Computed values

r2SCAN+rVV10 gives Cs5BrCl4 in I4/m an occupation n_5p per Cs atom of 6.0, an occupied Cs 5p band centre relative to the VBM of -6.16 eV, an occupation n_4p per Br atom of 5.8, an occupied Br 4p band centre relative to the VBM of -0.28 eV, an occupation n_3p per Cl atom of 5.8 and an occupied Cl 3p band centre relative to the VBM of -0.59 eV. r2SCAN predicts that Hf2Zn2In in P4/mbm has an occupation n_5p per In atom of 2.6 and a normalized first moment of the occupied In 5p projected density of states about E_F of -3.34 eV.